DFT-r2SCAN gives hexagonal NiCo<sub>2</sub>Mo<sub>3</sub> in P-6m2 (using the Mo<sub>3</sub>Ru<sub>2</sub>Ni cell parameters) a C<sub>44</sub> of 47.11 GPa and a highest spin moment of any atom of 1.572 μ_B.
PET-OMat-S (machine-learned potential) gives hexagonal AuHf<sub>4</sub>GeC<sub>2</sub> in P-6m2 a C<sub>44</sub> of 78.04 GPa, a VRH Poisson's ratio of 0.281, an aggregate compressional wave velocity V<sub>P</sub> of 4.446 km/s, a polycrystalline shear wave velocity of 2.455 km/s and an elastic-constant Debye temperature T<sub>D</sub> of 321.5 K.
SevenNet-0 (machine-learned potential) gives tetragonal ZrAl<sub>2</sub>SrO<sub>6</sub> in P4/mmm a C<sub>44</sub> of 110.2 GPa, a VRH Poisson's ratio of 0.270, an aggregate compressional wave velocity V<sub>P</sub> of 8.109 km/s, a polycrystalline shear wave velocity of 4.551 km/s and an elastic-constant Debye temperature T<sub>D</sub> of 691.3 K.
DFT-r2SCAN predicts that cubic Fe<sub>2</sub>ZrGe in Fm-3m has a C<sub>44</sub> of 111.0 GPa, a VRH Poisson's ratio of 0.262, an aggregate compressional wave velocity V<sub>P</sub> of 6.482 km/s, a polycrystalline shear wave velocity of 3.680 km/s and an elastic-constant Debye temperature T<sub>D</sub> of 514.3 K.